## Nb₃Ga₂ (space group P4/mbm, #127), spin-orbit: if heavy
r2SCAN meta-GGA results
ρph(300 K) along the best-conducting direction (r2SCAN, SOC-corrected where applicable): 12.08 μΩ·cm
maximum-to-minimum directional resistivity ratio from r2SCAN with any spin-orbit coupling correction: 2.14
electrical resistivity due to phonon scattering at 77 K in the Ziman approximation, using r2SCAN with any correction for spin-orbit interaction: 2.54 μΩ·cm
d ln ρe-ph/dT at room temperature (r2SCAN, SOC-corrected where applicable): 0.371 % per K
Drude relaxation time at room temperature (r2SCAN, with any spin-orbit correction): 18.8 fs
unscreened plasma frequency ωp from the r²SCAN functional: 3.72 eV

## L21 Ni₂ZnGe, spin-orbit: if heavy
r2SCAN meta-GGA results
ρph(300 K) along the best-conducting direction (r2SCAN, SOC-corrected where applicable): 15.09 μΩ·cm
maximum-to-minimum directional resistivity ratio from r2SCAN with any spin-orbit coupling correction: 1.00
electrical resistivity due to phonon scattering at 77 K in the Ziman approximation, using r2SCAN with any correction for spin-orbit interaction: 3.05 μΩ·cm
d ln ρe-ph/dT at room temperature (r2SCAN, SOC-corrected where applicable): 0.347 % per K
Drude relaxation time at room temperature (r2SCAN, with any spin-orbit correction): 6.7 fs
plasma energy ħω_p calculated with r2SCAN, including any SOC shift: 6.96 eV

## Sc4Be3Si5 (space group P-6m2), spin-orbit: if heavy
r2SCAN meta-GGA results
ρph(300 K) along the best-conducting direction (r2SCAN, SOC-corrected where applicable): 16.02 μΩ·cm
maximum-to-minimum directional resistivity ratio from r2SCAN with any spin-orbit coupling correction: 1.31
electrical resistivity due to phonon scattering at 77 K in the Ziman approximation, using r2SCAN with any correction for spin-orbit interaction: 1.32 μΩ·cm
d ln ρe-ph/dT at room temperature (r2SCAN, SOC-corrected where applicable): 0.421 % per K
Drude relaxation time at room temperature (r2SCAN, with any spin-orbit correction): 17.9 fs
plasma energy ħω_p calculated with r2SCAN, including any SOC shift: 3.96 eV

## ScBeSi (space group P6₃/mmc, #194), spin-orbit: if heavy
r2SCAN meta-GGA results
ρph(300 K) along the best-conducting direction (r2SCAN, SOC-corrected where applicable): 12.96 μΩ·cm
maximum-to-minimum directional resistivity ratio from r2SCAN with any spin-orbit coupling correction: 1.35
resistivity due to phonon scattering at 77 K, calculated with Ziman's formula: 0.91 μΩ·cm
d ln ρe-ph/dT at room temperature (r2SCAN, SOC-corrected where applicable): 0.433 % per K
Drude relaxation time at room temperature (r2SCAN, with any spin-orbit correction): 15.3 fs
plasma energy ħω_p calculated with r2SCAN, including any SOC shift: 4.75 eV

## TiNbAlB₆ (space group P6̄m2, #187), spin-orbit: if heavy
r2SCAN meta-GGA results
ρph(300 K) along the best-conducting direction (r2SCAN, SOC-corrected where applicable): 12.19 μΩ·cm
maximum-to-minimum directional resistivity ratio from r2SCAN with any spin-orbit coupling correction: 2.07
resistivity due to phonon scattering at 77 K, calculated with Ziman's formula: 0.77 μΩ·cm
d ln ρe-ph/dT at room temperature (r2SCAN, SOC-corrected where applicable): 0.492 % per K
Drude relaxation time at room temperature (r2SCAN, with any spin-orbit correction): 19.3 fs
plasma energy ħω_p calculated with r2SCAN, including any SOC shift: 4.15 eV

## Sc₃GaO (space group Pm3̄m, #221), spin-orbit: if heavy
r2SCAN meta-GGA results
ρph(300 K) along the best-conducting direction (r2SCAN, SOC-corrected where applicable): 32.49 μΩ·cm
maximum-to-minimum directional resistivity ratio from r2SCAN with any spin-orbit coupling correction: 1.00
resistivity due to phonon scattering at 77 K, calculated with Ziman's formula: 3.46 μΩ·cm
d ln ρe-ph/dT at room temperature (r2SCAN, SOC-corrected where applicable): 0.396 % per K
Drude relaxation time at room temperature (r2SCAN, with any spin-orbit correction): 11.3 fs
plasma energy ħω_p calculated with r2SCAN, including any SOC shift: 3.64 eV

## Cu₃Ga (space group Pm3̄m, #221), spin-orbit: if heavy
r2SCAN meta-GGA results
ρph(300 K) along the best-conducting direction (r2SCAN, SOC-corrected where applicable): 4.43 μΩ·cm
maximum-to-minimum directional resistivity ratio from r2SCAN with any spin-orbit coupling correction: 1.00
electrical resistivity due to phonon scattering at 77 K in the Ziman approximation, using r2SCAN with any correction for spin-orbit interaction: 0.75 μΩ·cm
d ln ρe-ph/dT at room temperature (r2SCAN, SOC-corrected where applicable): 0.356 % per K
Drude relaxation time at room temperature (r2SCAN, with any spin-orbit correction): 13.8 fs
plasma energy ħω_p calculated with r2SCAN, including any SOC shift: 8.96 eV

## Sc₃BeB₃S (space group P3m1, #156), spin-orbit: if heavy
r2SCAN meta-GGA results
ρph(300 K) along the best-conducting direction (r2SCAN, SOC-corrected where applicable): 28.55 μΩ·cm
maximum-to-minimum directional resistivity ratio from r2SCAN with any spin-orbit coupling correction: 2.02
electrical resistivity due to phonon scattering at 77 K in the Ziman approximation, using r2SCAN with any correction for spin-orbit interaction: 1.50 μΩ·cm
phonon-limited temperature coefficient of resistivity α (300 K): 0.494 % per K
Drude relaxation time at room temperature (r2SCAN, with any spin-orbit correction): 11.3 fs
plasma energy ħω_p calculated with r2SCAN, including any SOC shift: 3.55 eV

## TiBeSi (space group P6₃/mmc, #194), spin-orbit: if heavy
r2SCAN meta-GGA results
ρph(300 K) along the best-conducting direction (r2SCAN, SOC-corrected where applicable): 10.64 μΩ·cm
maximum-to-minimum directional resistivity ratio from r2SCAN with any spin-orbit coupling correction: 1.42
electrical resistivity due to phonon scattering at 77 K in the Ziman approximation, using r2SCAN with any correction for spin-orbit interaction: 0.98 μΩ·cm
phonon-limited temperature coefficient of resistivity α (300 K): 0.436 % per K
Drude relaxation time at room temperature (r2SCAN, with any spin-orbit correction): 32.5 fs
plasma energy ħω_p calculated with r2SCAN, including any SOC shift: 3.37 eV

## Sc₃TiB₈ (space group Fmmm, #69)
r2SCAN meta-GGA results
ρph(300 K) along the best-conducting direction (r2SCAN, SOC-corrected where applicable): 9.22 μΩ·cm

## YZr₃B₈ (space group P6/mmm, #191), spin-orbit: if heavy
r2SCAN meta-GGA results
ρph(300 K) along the best-conducting direction (r2SCAN, SOC-corrected where applicable): 9.30 μΩ·cm
maximum-to-minimum directional resistivity ratio from r2SCAN with any spin-orbit coupling correction: 1.41
resistivity due to phonon scattering at 77 K, calculated with Ziman's formula: 0.53 μΩ·cm
d ln ρe-ph/dT at room temperature (r2SCAN, SOC-corrected where applicable): 0.506 % per K
Drude relaxation time at room temperature (r2SCAN, with any spin-orbit correction): 28.8 fs
plasma energy ħω_p calculated with r2SCAN, including any SOC shift: 4.06 eV

## ScAlSi (space group Cmcm, #63), spin-orbit: if heavy
r2SCAN meta-GGA results
ρph(300 K) along the best-conducting direction (r2SCAN, SOC-corrected where applicable): 12.12 μΩ·cm
maximum-to-minimum directional resistivity ratio from r2SCAN with any spin-orbit coupling correction: 2.42
electrical resistivity due to phonon scattering at 77 K in the Ziman approximation, using r2SCAN with any correction for spin-orbit interaction: 1.42 μΩ·cm
d ln ρe-ph/dT at room temperature (r2SCAN, SOC-corrected where applicable): 0.404 % per K
Drude relaxation time at room temperature (r2SCAN, with any spin-orbit correction): 16.9 fs
plasma energy ħω_p calculated with r2SCAN, including any SOC shift: 4.19 eV

## YAg3 (space group Pmmn), spin-orbit: if heavy
r2SCAN meta-GGA results
ρph(300 K) along the best-conducting direction (r2SCAN, SOC-corrected where applicable): 12.86 μΩ·cm
maximum-to-minimum directional resistivity ratio from r2SCAN with any spin-orbit coupling correction: 1.82
electrical resistivity due to phonon scattering at 77 K in the Ziman approximation, using r2SCAN with any correction for spin-orbit interaction: 3.33 μΩ·cm
d ln ρe-ph/dT at room temperature (r2SCAN, SOC-corrected where applicable): 0.345 % per K
Drude scattering time τ at room temperature: 15.0 fs
unscreened plasma frequency ωp from the r²SCAN functional: 4.48 eV

## CaY₂Se₃ (space group P3̄m1, #164)
r2SCAN meta-GGA results
ρph(300 K) along the best-conducting direction (r2SCAN, SOC-corrected where applicable): 51.85 μΩ·cm

## LaZn2Al2 (space group I4/mmm), spin-orbit: if heavy
r2SCAN meta-GGA results
ρph(300 K) along the best-conducting direction (r2SCAN, SOC-corrected where applicable): 11.51 μΩ·cm
maximum-to-minimum directional resistivity ratio from r2SCAN with any spin-orbit coupling correction: 1.99
electrical resistivity due to phonon scattering at 77 K in the Ziman approximation, using r2SCAN with any correction for spin-orbit interaction: 2.13 μΩ·cm
d ln ρe-ph/dT at room temperature (r2SCAN, SOC-corrected where applicable): 0.366 % per K
Drude relaxation time at room temperature (r2SCAN, with any spin-orbit correction): 15.3 fs
plasma energy ħω_p calculated with r2SCAN, including any SOC shift: 4.81 eV

## Ti2InP (space group P63/mmc), spin-orbit: if heavy
r2SCAN meta-GGA results
ρph(300 K) along the best-conducting direction (r2SCAN, SOC-corrected where applicable): 24.68 μΩ·cm
maximum-to-minimum directional resistivity ratio from r2SCAN with any spin-orbit coupling correction: 1.68
electrical resistivity due to phonon scattering at 77 K in the Ziman approximation, using r2SCAN with any correction for spin-orbit interaction: 4.97 μΩ·cm
d ln ρe-ph/dT at room temperature (r2SCAN, SOC-corrected where applicable): 0.376 % per K
Drude relaxation time at room temperature (r2SCAN, with any spin-orbit correction): 23.5 fs
plasma energy ħω_p calculated with r2SCAN, including any SOC shift: 2.48 eV

## Mg₈Ag₃In₃ (space group P4/mmm, #123), spin-orbit: if heavy
r2SCAN meta-GGA results
ρph(300 K) along the best-conducting direction (r2SCAN, SOC-corrected where applicable): 6.94 μΩ·cm
maximum-to-minimum directional resistivity ratio from r2SCAN with any spin-orbit coupling correction: 2.11
electrical resistivity due to phonon scattering at 77 K in the Ziman approximation, using r2SCAN with any correction for spin-orbit interaction: 1.61 μΩ·cm
d ln ρe-ph/dT at room temperature (r2SCAN, SOC-corrected where applicable): 0.352 % per K
Drude relaxation time at room temperature (r2SCAN, with any spin-orbit correction): 11.1 fs
plasma energy ħω_p calculated with r2SCAN, including any SOC shift: 7.23 eV

## Zr₆CO₂ (space group P3̄1m, #162)
r2SCAN meta-GGA results
ρph(300 K) along the best-conducting direction (r2SCAN, SOC-corrected where applicable): 126.57 μΩ·cm

## Ba₅Pd₄Cu₄ (space group R3̄m, #166), spin-orbit: if heavy
r2SCAN meta-GGA results
ρph(300 K) along the best-conducting direction (r2SCAN, SOC-corrected where applicable): 14.52 μΩ·cm
maximum-to-minimum directional resistivity ratio from r2SCAN with any spin-orbit coupling correction: 2.63
electrical resistivity due to phonon scattering at 77 K in the Ziman approximation, using r2SCAN with any correction for spin-orbit interaction: 3.86 μΩ·cm
d ln ρe-ph/dT at room temperature (r2SCAN, SOC-corrected where applicable): 0.344 % per K
Drude relaxation time at room temperature (r2SCAN, with any spin-orbit correction): 22.7 fs
unscreened plasma frequency ωp from the r²SCAN functional: 3.43 eV

## Zr₄AlN₂ (space group Cmcm, #63)
r2SCAN meta-GGA results
ρph(300 K) along the best-conducting direction (r2SCAN, SOC-corrected where applicable): 21.99 μΩ·cm

## Sc₃B₃N (space group C2/m, #12), spin-orbit: if heavy
r2SCAN meta-GGA results
ρph(300 K) along the best-conducting direction (r2SCAN, SOC-corrected where applicable): 33.35 μΩ·cm
maximum-to-minimum directional resistivity ratio from r2SCAN with any spin-orbit coupling correction: 1.80
electrical resistivity due to phonon scattering at 77 K in the Ziman approximation, using r2SCAN with any correction for spin-orbit interaction: 1.53 μΩ·cm
d ln ρe-ph/dT at room temperature (r2SCAN, SOC-corrected where applicable): 0.505 % per K
Drude relaxation time at room temperature (r2SCAN, with any spin-orbit correction): 21.2 fs
plasma energy ħω_p calculated with r2SCAN, including any SOC shift: 2.28 eV

## Sc₂TiB₄N (space group R3̄m, #166), spin-orbit: if heavy
r2SCAN meta-GGA results
ρph(300 K) along the best-conducting direction (r2SCAN, SOC-corrected where applicable): 12.88 μΩ·cm
maximum-to-minimum directional resistivity ratio from r2SCAN with any spin-orbit coupling correction: 1.48
electrical resistivity due to phonon scattering at 77 K in the Ziman approximation, using r2SCAN with any correction for spin-orbit interaction: 0.32 μΩ·cm
phonon-limited temperature coefficient of resistivity α (300 K): 0.557 % per K
Drude relaxation time at room temperature (r2SCAN, with any spin-orbit correction): 23.0 fs
plasma energy ħω_p calculated with r2SCAN, including any SOC shift: 3.84 eV

## Li₃MgCu₂GaSi (space group P4̄m2, #115), spin-orbit: if heavy
r2SCAN meta-GGA results
ρph(300 K) along the best-conducting direction (r2SCAN, SOC-corrected where applicable): 7.46 μΩ·cm
maximum-to-minimum directional resistivity ratio from r2SCAN with any spin-orbit coupling correction: 1.19
electrical resistivity due to phonon scattering at 77 K in the Ziman approximation, using r2SCAN with any correction for spin-orbit interaction: 1.00 μΩ·cm
d ln ρe-ph/dT at room temperature (r2SCAN, SOC-corrected where applicable): 0.389 % per K
Drude relaxation time at room temperature (r2SCAN, with any spin-orbit correction): 16.1 fs
plasma energy ħω_p calculated with r2SCAN, including any SOC shift: 6.20 eV

## CaNi₂Si₂ (space group I4/mmm, #139), spin-orbit: if heavy
r2SCAN meta-GGA results
ρph(300 K) along the best-conducting direction (r2SCAN, SOC-corrected where applicable): 12.32 μΩ·cm
maximum-to-minimum directional resistivity ratio from r2SCAN with any spin-orbit coupling correction: 1.10
electrical resistivity due to phonon scattering at 77 K in the Ziman approximation, using r2SCAN with any correction for spin-orbit interaction: 1.73 μΩ·cm
d ln ρe-ph/dT at room temperature (r2SCAN, SOC-corrected where applicable): 0.382 % per K
Drude relaxation time at room temperature (r2SCAN, with any spin-orbit correction): 12.3 fs
plasma energy ħω_p calculated with r2SCAN, including any SOC shift: 5.51 eV